Computed values

Crystal	System	Functional	Result
polar orthorhombic (Pca21) Hf0.5Zr0.5O2 with Y on 6.25% of the cation sites and Ta on 6.25% of the cation sites	clamped to the polar phase's (001) plane at 0% biaxial strain, in its own lowest orientation, one quasi-random Hf14Zr14Y2Ta2O64 cell	r2SCAN+rVV10	Q_Bader(Y), mean 2.25 e; Q_Bader(Hf), mean 2.73 e; Q_Bader(Zr), mean 2.69 e; Q_Bader(Ta), mean 3.04 e; Q_Bader(O), mean -1.35 e
polar orthorhombic (Pca21) Hf0.75Zr0.25O2 with Y on 12.5% of the cation sites and compensating vacancies on 3.12% of the O sites	stress-free, one quasi-random Hf21Zr7Y4O62 cell	r2SCAN+rVV10	Q_Bader(Y), mean 2.25 e; Q_Bader(Hf), mean 2.72 e; Q_Bader(Zr), mean 2.68 e; Q_Bader(O), mean -1.37 e
Y,Nb co-doped antipolar orthorhombic Pbca HfO2 with 6.25% Y and 6.25% Nb on the cation sites	in-plane lattice fixed to the polar phase's (001) plane at +2% biaxial strain, most stable orientation of this phase, one Hf28Y2Nb2O64 special quasirandom structure	r2SCAN+rVV10	Q_Bader(Y), mean 2.25 e; Q_Bader(Hf), mean 2.73 e; Q_Bader(Nb), mean 2.88 e; Q_Bader(O), mean -1.35 e
tetragonal (P42/nmc) HfO2 with Y on 3.12% of the cation sites and P on 3.12% of the cation sites	stress-free, one quasi-random Hf30YPO64 cell	r2SCAN+rVV10	Q_Bader(Y), mean 2.26 e; Q_Bader(Hf), mean 2.74 e; Q_Bader(P), mean 3.87 e; Q_Bader(O), mean -1.38 e